DFT results

* amorphous In-Ga-Zn-O (In:Ga:Zn = 1:3:6), Zn atom (with a share of the trapped electrons; neighbours O at 1.95, 1.98 and 2.13 Å; nearest metal Zn at 2.42 Å; 4.72 Å from the defect) at interstitial H (charge -1; as a hydroxyl; nearest metals Zn at 2.6 Å, Zn at 2.7 Å, Zn at 2.9 Å, Ga at 3.0 Å and In at 3.2 Å): r²SCAN (remark: not checked against measurements; a learned potential made the glass; it may ionize in a larger cell; metals trap two of the electrons, and in HSE06 such forms are almost never as stable as charge +1; without the cell's charged background, about 0.2 eV higher per unit of positive charge; with the core hole its sign may differ) initial-state Zn 1s core-level shift (CLS) from the mean Zn binding energy in the defect-free film 0.16 eV, initial-state Zn 1s core-level binding energy shift relative to the same atom in the defect-free structure 0.26 eV
* amorphous In-Ga-Zn-O (In:Ga:Zn = 3:2:1), Zn atom (bonded to 4 O; 3.56 Å from the defect) at an O vacancy holding one H (charge -1; as H on metal; the missing O was bonded to 2 In and 1 Ga; nearest metals Ga at 1.7 Å, In at 1.8 Å, In at 2.2 Å, Ga at 3.1 Å and Ga at 3.4 Å): r²SCAN (remark: not checked against measurements; a learned potential made the glass; it may ionize in a larger cell; metals trap two of the electrons, and in HSE06 such forms are almost never as stable as charge +1; without the cell's charged background, about 0.2 eV higher per unit of positive charge; with the core hole its sign may differ) initial-state Zn 1s core-level shift (CLS) from the mean Zn binding energy in the defect-free film 0.02 eV, initial-state Zn 1s core-level binding energy shift relative to the same atom in the defect-free structure -0.13 eV